a single Ir adatom on Ta(100) was studied in r2SCAN+rVV10, where its shortest distance to an Ta atom at the most stable adsorption site equals 2.60 Å, its adsorption height at the most stable site, measured from the clean surface's topmost atom equals 1.45 Å, its net atomic charge from Bader analysis at the most stable site equals -1.41 e and its abs(μ_spin) on the adatom (Hirshfeld, lowest site) equals 0.00 Bohr magnetons.